Computed values

C<sub>26</sub>H<sub>12</sub>Se<sub>8</sub> (P-1) by HSE06+D3(BJ) => mean electron mass 3.03 m_e
Cd5ZnS2Te4 (Cm) by GGA-PBEsol => mean electron mass 0.07 m_e